C8H10CdCl2N4 (space group #7)
functional: r²SCAN+rVV10
electrons per atom (filled shells, Cd 4d): 10
band centre from the valence band top (filled shells, Cd 4d): -6.88 eV
electrons per atom (filled shells, C 2p): 2.8
band centre from the valence band top (filled shells, C 2p): -5.12 eV
electrons per atom (filled shells, N 2p): 3.3
band centre from the valence band top (filled shells, N 2p): -4.85 eV

CoO6RhTe (space group #163)
functional: r²SCAN+U
electrons per atom (filled shells, Te 5p): 1.2
band centre from the Fermi level (filled shells, Te 5p): -6.52 eV
electrons per atom (filled shells, O 2p): 4.9
band centre from the Fermi level (filled shells, O 2p): -3.84 eV

CuNi5Se8 (space group #216)
functional: r2SCAN meta-GGA
electrons per atom (filled shells, Cu 3d): 9.6
band centre from the Fermi level (filled shells, Cu 3d): -2.98 eV
electrons per atom (filled shells, Ni 3d): 8.6
band centre from the Fermi level (filled shells, Ni 3d): -2.63 eV
electrons per atom (filled shells, Se 4p): 4.5
band centre from the Fermi level (filled shells, Se 4p): -3.93 eV

CaCuY2 (space group #123)
functional: r2SCAN meta-GGA
electrons per atom (filled shells, Y 4d): 2.2
band centre from the Fermi level (filled shells, Y 4d): -1.47 eV
electrons per atom (filled shells, Cu 3d): 9.7
band centre from the Fermi level (filled shells, Cu 3d): -3.27 eV

BrCdHgP (space group #51)
functional: r²SCAN+rVV10
electrons per atom (filled shells, Hg 5d): 9.9
band centre from the valence band top (filled shells, Hg 5d): -6.20 eV
electrons per atom (filled shells, Cd 4d): 10
band centre from the valence band top (filled shells, Cd 4d): -7.92 eV
electrons per atom (filled shells, P 3p): 4.4
band centre from the valence band top (filled shells, P 3p): -1.81 eV

O33PTa12 (space group #5)
functional: r2SCAN meta-GGA
electrons per atom (filled shells, Ta 5d): 2.3
band centre from the Fermi level (filled shells, Ta 5d): -3.82 eV
electrons per atom (filled shells, P 3p): 1.0
band centre from the Fermi level (filled shells, P 3p): -5.31 eV
electrons per atom (filled shells, O 2p): 4.9
band centre from the Fermi level (filled shells, O 2p): -2.57 eV

Bi3In12Mg (space group #123)
functional: r2SCAN meta-GGA
electrons per atom (filled shells, In 5s): 1.4
band centre from the Fermi level (filled shells, In 5s): -4.47 eV
electrons per atom (filled shells, In 5p): 1.7
band centre from the Fermi level (filled shells, In 5p): -3.54 eV
electrons per atom (filled shells, Bi 6s): 1.8
band centre from the Fermi level (filled shells, Bi 6s): -10.60 eV

CrGaO3 (space group #15)
functional: r²SCAN+U
electrons per atom (filled shells, Ga 4s): 0.5
band centre from the valence band top (filled shells, Ga 4s): -6.55 eV
electrons per atom (filled shells, Ga 4p): 0.7
band centre from the valence band top (filled shells, Ga 4p): -4.51 eV
electrons per atom (filled shells, Cr 3d): 4.1
band centre from the valence band top (filled shells, Cr 3d): -2.19 eV

CeGa2Zn2 (space group #139)
functional: r2SCAN meta-GGA
electrons per atom (filled shells, Ga 4s): 1.3
band centre from the Fermi level (filled shells, Ga 4s): -6.40 eV
electrons per atom (filled shells, Ga 4p): 2.6
band centre from the Fermi level (filled shells, Ga 4p): -3.05 eV

Nb2SiS10 (space group P21212)
functional: r²SCAN+rVV10
electrons per atom (filled shells, Nb 4d): 3.9
electrons per atom (filled shells, Si 3p): 2.2
electrons per atom (filled shells, S 3p): 4.3
band centre from the valence band top (filled shells, S 3p): -3.36 eV

O7P2VZn (space group #2)
functional: r²SCAN+U
electrons per atom (filled shells, O 2p): 4.9
band centre from the valence band top (filled shells, O 2p): -5.88 eV

AsBaFZn (space group #129)
functional: r2SCAN meta-GGA
electrons per atom (filled shells, As 4p): 4.7
band centre from the valence band top (filled shells, As 4p): -2.21 eV
electrons per atom (filled shells, F 2p): 5.7
band centre from the valence band top (filled shells, F 2p): -5.60 eV

Ag2Co3O14P4 (space group #2)
functional: r²SCAN+U
electrons per atom (filled shells, O 2p): 5.1
band centre from the valence band top (filled shells, O 2p): -3.97 eV

AuPd2Sn4 (space group #12)
functional: r2SCAN meta-GGA
electrons per atom (filled shells, Sn 5p): 2.5
band centre from the Fermi level (filled shells, Sn 5p): -3.21 eV

Sr2Cu5Al5 (space group Pmmm)
functional: r2SCAN meta-GGA
electrons per atom (filled shells, Cu 3d): 9.8
band centre from the Fermi level (filled shells, Cu 3d): -3.26 eV
electrons per atom (filled shells, Al 3p): 2.7
band centre from the Fermi level (filled shells, Al 3p): -2.86 eV

CuNb2 (space group #129)
functional: r2SCAN meta-GGA
electrons per atom (filled shells, Nb 4d): 4.3
band centre from the Fermi level (filled shells, Nb 4d): -1.95 eV
electrons per atom (filled shells, Cu 3d): 9.6
band centre from the Fermi level (filled shells, Cu 3d): -3.53 eV

HfZrTiNi2Pd2As4 (space group Pm)
functional: r2SCAN meta-GGA
electrons per atom (filled shells, Ni 3d): 8.9
band centre from the Fermi level (filled shells, Ni 3d): -2.42 eV
electrons per atom (filled shells, Pd 4d): 9.2
band centre from the Fermi level (filled shells, Pd 4d): -3.70 eV
electrons per atom (filled shells, As 4s): 1.6
band centre from the Fermi level (filled shells, As 4s): -12.22 eV

Y5In2As (space group I4/mcm)
functional: r2SCAN meta-GGA
electrons per atom (filled shells, Y 4d): 2.0
band centre from the Fermi level (filled shells, Y 4d): -1.70 eV
electrons per atom (filled shells, In 5s): 1.1
band centre from the Fermi level (filled shells, In 5s): -5.87 eV
electrons per atom (filled shells, In 5p): 2.5
band centre from the Fermi level (filled shells, In 5p): -1.82 eV

AgCu3Mn4O12 (space group #204)
functional: r²SCAN+U
electrons per atom (filled shells, O 2p): 5.0
band centre from the Fermi level (filled shells, O 2p): -3.43 eV

C6H6CdCl2N4 (space group #14)
functional: r²SCAN+rVV10
electrons per atom (filled shells, Cd 4d): 10
band centre from the valence band top (filled shells, Cd 4d): -7.04 eV
electrons per atom (filled shells, C 2p): 2.6
band centre from the valence band top (filled shells, C 2p): -5.51 eV
electrons per atom (filled shells, N 2p): 3.7
band centre from the valence band top (filled shells, N 2p): -5.57 eV

AsSbSr (space group #11)
functional: r²SCAN+rVV10
electrons per atom (filled shells, As 4p): 3.9
band centre from the Fermi level (filled shells, As 4p): -2.92 eV

As2CaNi (space group #119)
functional: r2SCAN meta-GGA
electrons per atom (filled shells, Ni 3d): 8.9
band centre from the Fermi level (filled shells, Ni 3d): -2.05 eV
electrons per atom (filled shells, As 4s): 1.7
band centre from the Fermi level (filled shells, As 4s): -11.08 eV
electrons per atom (filled shells, As 4p): 3.9
band centre from the Fermi level (filled shells, As 4p): -3.18 eV

Li2SrP2O7 (space group R32)
functional: r2SCAN meta-GGA
electrons per atom (filled shells, P 3p): 1.1
band centre from the valence band top (filled shells, P 3p): -4.73 eV
electrons per atom (filled shells, O 2p): 5.1
band centre from the valence band top (filled shells, O 2p): -2.29 eV

NaBiCr2O8 (space group I-4m2)
functional: r2SCAN meta-GGA
electrons per atom (filled shells, O 2p): 4.7
band centre from the valence band top (filled shells, O 2p): -1.96 eV